Simulation summary

GGA-PBEsol predicts that the band of the antisymmetric Si-C stretch of CH3 bonded to Si (mixed with the motion of the slab's own bonds; rock of CH3 bonded to Si; 2 modes per cell) at the reacting site before the step O-SiMe3* + AlMe3 → O-AlMe2* + SiMe4 (earlier: SiMe3(NMe2) binds at O-H and loses NMe2 as HNMe2) on low-cristobalite SiO$_{2}$(101) (single-silanol coverage: 4.9 nm⁻²) (cell area 1.6 nm²) (remark: such values missed their lab check in r2SCAN+rVV10; less sure, as it couples to atoms that were held) has an intensity-weighted band center in the harmonic approximation of 671 cm⁻¹. r2SCAN with HSE06 band edges predicts that bismuth replacing tantalum (Bi$_\text{Ta}$) in orthorhombic Ta$_{3}$N$_{5}$ (Cmcm, orthorhombic) (site 4c, CN = 6 (N), d$_{mean}$ = 2.08 Å, Δμ(Bi) = 0 eV, Δμ(Ta) = -1.68 eV vs. elemental references) (remark: not checked against measurements) has a formation energy at the VBM for charge state +4 of 3.95 eV, a formation energy at the VBM for charge state +3 of 5.07 eV, a formation energy at the VBM for charge state 0 of 5.88 eV, a formation energy at the VBM for charge state -1 of 7.28 eV, a formation energy at the VBM for charge state -2 of 8.53 eV and a ΔH$_{f}$ (E$_{F}$ = E$_{VBM}$ + E$_{g}$/2) of 5.88 eV. rev-vdW-DF2 predicts that Ir(100) with adsorbed NH$_{2}$NH (remark: this method missed its lab check) has a formation energy with NH$_{3}$(g) and H$_{2}$(g) as reference states of 0.19 eV. r2SCAN+rVV10 gives SiH$_{2}$I$_{2}$ on clean GaAs(110) (0.74 intact molecules per nm²) (remark: at best metastable, as a reacted form is lower in r2SCAN+rVV10) a surface distortion energy of 0.06 eV, an adsorbate distortion energy of 0.01 eV, an interaction energy of adsorbate and substrate frozen in their adsorbed geometries of -0.91 eV, a nonlocal vdW term of the adsorption energy of -0.42 eV, a change in zero-point energy upon adsorption of 0.01 eV and a harmonic wavenumber of the highest-frequency adsorbate mode of 2275 cm⁻¹. rev-vdW-DF2//r2SCAN+rVV10 predicts that the reaction F(g) → F(surface) on Si(111) bearing one F per top Si atom, following adsorption of 5.2 F per nm² (1.15 nm² surface cell) (remark: r2SCAN+rVV10 missed its lab check on metals; a rebuilt layer, which a real surface needn't reach) has a coverage-averaged reaction energy, 0 → this coverage of -4.88 eV. DD-r2SCAN gives a chlorine–hydrogen defect pair (Cl$_\text{C}$–H$_\text{i}$) in 4H-SiC (hexagonal C site, spin moment 1 μB in charge state +1 and 0 μB in charge state 0, metastable in charge state +1) (remark: such values missed their lab check) a vertical emission energy for radiative electron capture at charge state +1 of 0.41 eV, a vertical photoionization energy for electron emission from charge state 0 of 1.30 eV, a classical (Franck-Condon) emission energy for radiative hole capture at charge 0 of 2.20 eV and a vertical valence-band-to-defect transition energy, initial charge +1 of 3.09 eV. r2SCAN+rVV10 gives Pca2₁ ZrO$_{2}$ with 6.25% Ta on cation sites and 3.12% N on anion sites (zero stress, single Zr$_{30}$Ta$_{2}$O$_{62}$N$_{2}$ SQS, homogeneous polarization switching via Pbcm, O ions crossing the cation planes) a mean anion displacement relative to the cations of 0.695 Å and an effective charge of an anion over its travel of -2.02 e. r2SCAN on r2SCAN+rVV10 geometries predicts that the reaction Sn-O + H2 → Sn-H + H-O of one molecule with one Sn-O bond in SnO$_{2}$ in non-crystalline form (one 1.93 Å bond screened for low saddle-point and product energies, nearest neighbours 5 O for the attacked Sn and 2 Sn for the leaving O, whose bond angle is 128°) (remark: barely checked against measurements; a learned potential made the glass; probably about 0.2 eV too low, to judge by coupled cluster on molecules; the search is unsure in glasses with a metal; reducing the cations instead may be far more favourable; the attacked bond doesn't fully break) has an E(TS) − E(free molecule) − E(empty glass) of 0.71 eV and a barrier to reaction from the molecule's energetically most favourable state beside the bond of 0.22 eV.